Computed values

crystal	space group	case	theory	remark	total magnetic moment per atom [μ_B/atom]
NiWO4	P-1	-	BEEF-vdW	not the ground state	0.33
Co₅Al₄Ge	No. 123	+1% uniaxial strain along [001]	r²SCAN	-	0.16